K2TcCl6 (Fm-3m): theory against experiment

### Curie-Weiss temperature
| source | value | notes |
|---|---|---|
| r2SCAN+rVV10 | -78 K | calculated |
| r2SCAN linear response | -76 K | calculated |
| lab | -87 K | face-centred cubic, K2PtCl6 type |